First-principles data

hybrid DFT (HSE06) gives a carbon–nitrogen defect pair (C_O–N_O) in alpha-quartz O2Si (charge 0, spin 1/2, about C1 symmetry, nucleus: Si with 3 O at 1.62 to 1.64 Å and 1 C at 1.87 Å, 1.87 Å from the atom with the most spin) a Voronoi spin population of the atom of 0.023 electrons, an atomic s spin population ρs (PAW sphere) of -0.003 electrons and an integrated d spin density inside the atomic PAW sphere of 0.008 electrons.
DFT (r2SCAN) predicts that an O atom (bonded to 2 In and 2 Zn; 3.74 Å from the defect) at an O vacancy holding two H (charge 0; as two H on metals; the missing O was bonded to 3 In and 1 Zn; nearest metals In at 2.1 Å, Zn at 2.3 Å, In at 2.5 Å, In at 2.6 Å and Zn at 3.4 Å) in amorphous oxide with a metal composition of In:Ga:Zn = 1:1:2 (remark: such values missed their lab check; a learned potential made the glass; includes a lasting rearrangement of the glass) has a ¹⁷O quadrupole coupling C_Q (eQV_zz/h) of -1.74 MHz and an asymmetry parameter of the nuclear quadrupole interaction of 0.73.
transition-state theory on optB88-vdW//r²SCAN+rVV10 gives tetrakis(dimethylamido)hafnium adsorbed on a full inhibitor layer of thiophene (bound by thiophene → C4H4S*; 2.5 per nm²) on bare Ru(0001) slab (surface cell area 1.57 nm², p = 10 Pa) (remark: not checked against measurements; with estimated vibrations) a log10 θeq of the intact molecule at 250 °C, neglecting reactions of -8.2.
DFT (r2SCAN) predicts that a Ga atom (bonded to 5 O; 2.73 Å from the defect) at an O vacancy (charge 0; the missing O was bonded to 1 In and 2 Ga; nearest metals Ga at 1.5 Å, Ga at 1.5 Å, In at 2.3 Å, Ga at 2.7 Å and Ga at 3.5 Å) in amorphous In-Ga-Zn oxide (In:Ga:Zn = 2:3:1) (remark: such values missed their lab check; a learned potential made the glass) has a nuclear quadrupole coupling constant C_Q of ⁷¹Ga of -9.9 MHz and an asymmetry parameter of the nuclear quadrupole interaction of 0.75.